HSE06+D3 predicts that trigonal CaAt2 (P-3m1, trigonal) (under biaxial strain of +3% in the (0001) plane) has a calculated band gap of 3.66 eV. MACE-MPA-0 (machine-learned potential) gives tetragonal Ta5Zr2 (I4/mmm, tetragonal) an average volume per atom of 19.6 Å3/atom.